We ran r2SCAN meta-GGA on an As_2O≡Ga• centre near the interface of Al2O3 on Ga-terminated GaAs(001) (0.5 Å into the GaAs from interface 2, the lower cation-terminated (001) face of GaAs against Al2O3, total charge +1, reaction: Ga-H → bare Ga + H in a nearby bond) (remark: one path at one site in one model; not checked against measurements) and found that its energy of the transition state relative to the neutral passivated site alone and a hole at the valence edge of GaAs is 1.76 eV and its energy of the final state relative to the neutral passivated site alone and a hole at the valence edge of GaAs is 1.64 eV.